First-principles data

Measurements on unstrained Cu2HgGeS4 (high-temperature orthorhombic, Pmn21) find a band gap of 1.6 eV. Within DFT-PBEsol, stannite Cu2HgGeS4 (in the Cu2HgSnS4 lattice) is found to have a calculated E_gap of 0.00 eV.
Within DFT (LDA), VPtTe4 (P2/m, no. 10) (+6.75% shear, axes [100] and [010]) is found to have a DOS near EF (about ±0.2 eV) of 0.669 states/eV per atom, a spin polarization near the Fermi level of 47.83 % and a maximum atom-resolved spin moment of 1.414 μB.
Al3PSb2 (I-4m2, no. 119) was studied in RPBE, where its mean atomic volume equals 27.4 A^3/atom.
ordered Cd0.5Zn0.5Te (P3m1, no. 156) was studied in GLLB-SC, where its effective mass of electrons equals 0.09 m₀.
SnSi4CGe4 (R3m, no. 160) (at 6 gigapascals) was studied in GFN1-xTB (tight binding), where its mean atomic volume equals 20.0 A^3/atom.
Hf2N2O (Cc, no. 9) was studied in MACE-MPA-0 (machine-learned potential), where its mean atomic volume equals 12.6 A^3/atom.
Within DFT-PBEsol, MnFe6Pt (P4/mmm) (+1% uniaxial strain along [110], other dimensions held) is found to have an avg. NN distance rNN of 2.465 Å, a minimum first-shell distance around Mn of 2.530 Å and a d_max from Mn to its first coordination shell of 2.530 Å.
PtSeTe (P3m1, no. 156) (at 2 gigapascals) was studied in PBE+D3(BJ), where its calculated E_gap equals 0.00 eV.
chalcopyrite AgGaSe2 was studied in DFT-PBEsol, where its lowest zone-centre optic mode frequency (negative when imaginary) equals 24.76 cm-1.
B4 MgO (+4.5% shear, axes [11-20] and [1-100]) was studied in DFT-PBE, where its E_strain equals 3.708 meV/atom and its tangential stress equals 2.107 GPa.
Within DFT-r2SCAN, monoclinic SrBiO3 (biaxially strained by +4.5% in the (001) plane, cell otherwise fixed) is found to have an effective mass of electrons of 0.38 m₀.
Within PW91, ordered Si0.5Ge0.5 (P63/mmc, no. 194) is found to have a DOS near EF (about ±0.2 eV) of 0.360 states/eV per atom and an average vF of 11.23 10⁵ m/s.
Within DFT-PBEsol, Hf3Al3C5 (P63/mmc, no. 194) (under biaxial strain of -1% in the (0001) plane) is found to have a DOS near EF (about ±0.4 eV) of 0.082 states/eV per atom, an E_strain of 3.896 meV/atom and a mean in-plane stress (negative in compression) of -5.401 GPa.
VTiCN (P4/mmm, no. 123) was studied in DFT (LDA), where its mean atomic volume equals 8.9 A^3/atom.
fluorite-type PtAl2 (Fm-3m, no. 225) (under biaxial strain of -1% in the (001) plane) was studied in DFT-PBEsol, where its lowest zone-centre optic mode frequency (negative when imaginary) equals 242.0 cm-1.
Within DFT-PBEsol, Zn3InAlO6 (R3m, no. 160) (at 6 gigapascals) is found to have a mean atomic volume of 11.5 A^3/atom.
Within DFT-PBEsol, Cd4HgSe2Te3 (Imm2, no. 44) (under biaxial strain of +1% in the (100) plane) is found to have a unit cell dimension a of 4.461 Å, a lattice parameter b of 4.549 Å, a unit-cell edge length c of 31.67 Å, a mass density of 6.154 g cm⁻³, an avg. NN distance rNN of 2.739 Å and a minimum first-shell distance around Hg of 2.814 Å.
ordered Sn0.5Si0.5O2 (Cmmm, no. 65) (under biaxial strain of +2% in the (001) plane) was studied in DFT-PBEsol, where its E_strain equals 9.219 meV/atom and its mean in-plane stress (negative in compression) equals 7.517 GPa.
In experiments on GaP (F-43m), the band gap is 2.25 eV (zincblende, indirect). Within PBE0, zinc-blende GaP (F-43m, no. 216) (remark: doubtful: the step to a band edge, which was taken from another method's bands, may not hold here) is found to have a calculated E_gap of 3.02 eV.
Within SevenNet-0 (machine-learned potential), Hf2N2Te (P-3m1) is found to have a c44 of 56.25 GPa, a Voigt-Reuss-Hill Poisson ratio ν_VRH of 0.345, a polycrystalline P-wave velocity of 4.530 km s⁻¹, a polycrystalline shear wave velocity of 2.202 km s⁻¹ and a θD from elastic constants of 290.1 K.
cubic SrHfO3 (Pm-3m) (at 5 GPa) was studied in DFT-PBE, where its mean atomic volume equals 13.9 A^3/atom.
Sr2ZrRuO6 (I4/m, no. 87) (uniaxially strained by +2% along [001], zero transverse strain) was studied in MACE-MPA-0 (machine-learned potential), where its E_strain equals 4.740 meV/atom and its uniaxial stress σ (positive in tension) equals 5.486 GPa.
Within DFT (LDA), ZrPtSi2 (Pmn21, no. 31) (under biaxial strain of -3% in the (001) plane) is found to have a DOS near EF (about ±0.2 eV) of 0.309 states/eV per atom, an E_strain of 27.50 meV/atom and a mean in-plane stress (negative in compression) of -9.435 GPa.
Ca2ZnO3 (Immm) (+2.4% biaxial strain in the (001) plane) was studied in HSE06@PBE, where its calculated E_gap equals 3.94 eV.
Measurements on NbRu (Pm-3m) find a = 3.176 Å (β austenite, B2, high-temperature phase). Within DFT-PBE, B2 NbRu (Pm-3m, no. 221) is found to have a mass density of 10.12 g cm⁻³, an avg. NN distance rNN of 2.744 Å, a unit cell dimension a of 3.169 Å and a ⟨dNN⟩ (Nb site, 8-fold coordination) of 2.744 Å.
Within DFT-r2SCAN, GaAlN2 (P3m1) (remark: doubtful: it includes the strain energy of another functional's geometry) is found to have an energy difference ΔE with respect to the Cm arrangement having 50% dissimilar-atom pairs of 3.064 meV/atom.
Within GW (G₀W₀@PBE), hexagonal La2O2S (under biaxial strain of +1.5% in the (0001) plane) is found to have a calculated E_gap of 5.02 eV.
Within PET-OMat-S (machine-learned potential), Ni2AgSn (Fm-3m, no. 225) (remark: without LO-TO splitting) is found to have a highest optical phonon frequency at Γ of 198 cm-1.
MgHgZn3S5 (R3m, no. 160) was studied in PW91, where its lowest zone-centre optic mode frequency (negative when imaginary) equals 25.02 cm-1.
Within AM05, Ga2AlN3 (R3) is found to have a mean atomic volume of 11.2 A^3/atom.
Within DFT-PBE, AlB3P4 (P-43m) is found to have an effective mass of electrons of 0.36 m₀.
Rb2LiBiCl6 (P4/mmm, no. 123) was studied in DFT-PBE, where its hole effective mass mh* harmonically averaged over directions equals 2.077 m₀.